DFT results

Formula; Case; Theory; Remark; Energy change on adsorption of the intact molecule (negative if bound) [eV]
amorphous HfO₂ with 6.7 OH/nm²; "(cyclopentadienyl)trimethoxohafnium adsorbed on a full inhibitor layer of acetylacetone (enol) (bound by Hacac + OH* → C5H7O2* + H2O; 3.3 per nm²), 1.19 nm² cell"; HSE06-D3(BJ)//r2SCAN+rVV10; "not checked against measurements; one patch of a glass that a learned potential made"; -0.72
amorphous Al₂O₃ with 7.2 OH/nm²; "MoO2Cl2 adsorbed on a full inhibitor layer of pinacolborane (bound by HBpin + H* → BC6H12O2* + H2; 2.7 per nm²), less one molecule per cell,, 1.11 nm² cell"; rev-vdW-DF2//r2SCAN+rVV10; "not checked against measurements; includes a rearrangement of the surface; one patch of a glass that a learned potential made; the slab has a lower form"; -1.15
bare TiN(100) slab; "tricarbonyl(trimethylenemethane)ruthenium adsorbed on a full inhibitor layer of octylphosphonic acid (bound by OctPO3H2 → PC8H18O3* + ½ H2; 5.0 per nm²), less one molecule per cell,, 1.78 nm² cell"; optB88-vdW//r2SCAN+rVV10; "not checked against measurements; its electronic state is in doubt"; -0.67
dimerized Si(100)-(2×1) slab bearing one NH₂ per dimer along one side of the row and one H per dimer along the other; bis(cyclopentadienyl)ruthenium adsorbed, 1.18 nm² cell; ωB97M-V//r2SCAN+rVV10; not checked against measurements; -0.75
clean Ru(0001) surface; "bis(cyclopentadienyl)nickel adsorbed on a full inhibitor layer of aniline (bound by aniline → C6H6N* + ½ H2; 1.9 per nm²), less one molecule per cell,, 1.57 nm² cell"; r2SCAN+rVV10; not checked against measurements; -3.29
a-SiO₂ in the dried state (surface concentration of free OH: 1.4/nm²) with Si sites that are strained and exposed; "bis(ethylcyclopentadienyl)ruthenium adsorbed on a full inhibitor layer of aniline (bound by aniline → C6H6N* + H*; 1.4 per nm²), 1.45 nm² cell"; HSE06-D3(BJ)//r2SCAN+rVV10; "not checked against measurements; one patch of a glass that a learned potential made; the slab has a lower form"; -1.06
clean Cu(111) surface; "trichloro(cyclopentadienyl)hafnium adsorbed on a full inhibitor layer of acetic acid (bound by AcOH → C2H3O2* + ½ H2; 6.7 per nm²), 1.48 nm² cell"; optB88-vdW//r2SCAN+rVV10; not checked against measurements; -0.55
AlN(0001), with NH2 on three in four of the top Al atoms and NH3 on the rest, carrying the product of N-H* + Ru(acac)2(CO)2 → N-Ru(acac)(CO)2* + Hacac; H2 adsorbed, 1.00 nm² cell; ωB97M-V//r2SCAN+rVV10; "not checked against measurements; the polar slab has an unscreened field; the precursor's own reaction is doubtful"; -0.10
OH-terminated wurtzite ZnO(0001) with a bridging hydroxyl density of 5.6 nm⁻²; "bis(ethylcyclopentadienyl)ruthenium adsorbed on a full inhibitor layer of (dimethylamino)trimethylsilane (bound by SiMe3(NMe2) + H* → SiC3H9* + C2H7N; 2.8 per nm²), less one molecule per cell,, 1.44 nm² cell"; optB88-vdW//r2SCAN+rVV10; "not checked against measurements; the polar slab has an unscreened field"; -1.21
hydroxylated hexagonal La2O3(0001), with 10.0 OH per nm²; "HfCl4 adsorbed on a full inhibitor layer of aniline (bound by aniline + OH* → C6H6N* + H2O; 3.3 per nm²), 1.20 nm² cell"; ωB97M-V//r2SCAN+rVV10; "not checked against measurements; the slab has a lower form; the surface has many forms, and lower ones may exist"; -0.95
rutile SnO₂(110) terminated by 4.7 terminal and 4.7 bridging OH groups per nm²; "MoO2Cl2 adsorbed on a full inhibitor layer of (dimethylamino)trimethylsilane (bound by SiMe3(NMe2) + H* → SiC3H9* + C2H7N; 2.3 per nm²), less one molecule per cell,, 1.29 nm² cell"; r2SCAN+rVV10; "not checked against measurements; sensitive to the slab's thickness"; -0.99
bare W(110); "(cyclopentadienyl)tris(dimethylamido)hafnium adsorbed on a full inhibitor layer of (dimethylamino)dimethyl(octyl)silane (bound by SiMe2(nOct)(NMe2) → SiC11H26N* + CH3*; 1.3 per nm²), 1.48 nm² cell"; rev-vdW-DF2//r2SCAN+rVV10; not checked against measurements; -0.83
Mo(110) + (2×1)-O(3-fold hollow) at θ = 1/2; "MoO2Cl2 adsorbed on a full inhibitor layer of butanethiol (bound by BuSH → C4H9S* + ½ H2; 5.0 per nm²), less one molecule per cell,, 1.82 nm² cell"; r2SCAN+rVV10; "not checked against measurements; the reference layer relaxed to a lower form"; -0.67
amorphous Si3N4 with 4.3 NH2 and 4.3 NH per nm²; tris(acetylacetonato)rhodium adsorbed, 2.33 nm² cell; r2SCAN+rVV10; "not checked against measurements; one patch of a glass that a learned potential made; the slab has a lower form"; -1.10
MoO₂Br₂-reacted amorphous MoO₃ (4.1 OH/nm², molybdenum native-oxide model), i.e. after O-H* + MoO₂Br₂ → O-MoO₂Br* + HBr; H2 adsorbed, 1.46 nm² cell; rev-vdW-DF2//r2SCAN+rVV10; "not checked against measurements; one patch of a glass that a learned potential made; the precursor's own reaction is doubtful"; -0.07
pristine NiSi(010) in the Pnma setting, where b is the smallest lattice parameter; Mo(CO)6 adsorbed, 1.13 nm² cell; RPBE//r2SCAN+rVV10; "not checked against measurements; the slab has a lower form"; 0.78
bare cubic-phase TaN(100) with a distortion; aniline adsorbed, 1.54 nm² cell; optB88-vdW//r2SCAN+rVV10; "not checked against measurements; a structure isn't fully relaxed; its electronic state is in doubt; the ideal slab's distortion is peculiar to this cell"; -2.14
wurtzite CoO(0001) with 5.7 bridging OH per nm² (a model of cobalt's native oxide), carrying the product of MoOF4 → MoOF3* + F*; H2 adsorbed, 1.40 nm² cell; optB88-vdW//r2SCAN+rVV10; "not checked against measurements; the precursor's own reaction is doubtful; this method nearly closes the oxide's gap"; -0.11